Computed values

We ran DFT-r2SCAN on Cs3KPd2H4 in #38 and found that its average electron effective mass is 0.42 m_0.
When MgZnMo2O8 in #3 (applied [010]–[001] shear of +0.75%) is calculated with mBJ (remark: doubtful: the differences between the cells may be largely numerical noise or rounding), the average electron effective mass is 1.92 m_0.
When C18H14O2Se2 in #2 (using the C18H14O2S2 cell parameters) is calculated with r²SCAN+D3(BJ) (remark: doubtful), the average electron effective mass is 1.18 m_0.
When C12H9NOS2 in #14 (external pressure of 1 GPa) is calculated with HISS, the average electron effective mass is 3.22 m_0.